DFT results

WC predicts that ZnCaO2 (P-4m2) has a hole mass (harmonic mean over directions) of 3.397 m_e.

DFT (PBEsol) gives Hf2NbC3 (P-3m1) (-0.8% uniaxial strain along [0001]) a lowest optical phonon at the zone centre (negative if imaginary) of 124.0 cm⁻¹.

HSE06 hybrid DFT gives Ra2YMoO6 (Fm-3m) (+1.5% biaxial strain in the (001) plane) a calculated band gap of 0.00 eV.

DFT (PBEsol) gives BaSbAs (Cmmm) (under 4.5 GPa) a volume of 28.3 Å³ per atom.

r2SCAN meta-GGA predicts that Rh2Ti (Cmmm) (-0.5% biaxial strain parallel to (001)) (remark: without LO-TO splitting) has a highest zone-center phonon frequency of 282 cm⁻¹.

DFT (PBEsol) predicts that Cs4BeBi2 (R-3m) has an elastic Debye temperature of 89.60 K.

MACE-MPA-0 (machine-learned potential) predicts that Pd7NiFe (Fmm2) has a transverse speed of sound in a polycrystal of 2.405 km/s and an elastic Debye temperature of 328.4 K.

DFT-LDA gives Co2MnLu2 (Immm) (remark: doubtful: it includes the strain energy of another functional's geometry) a formation energy of -0.20 eV per atom.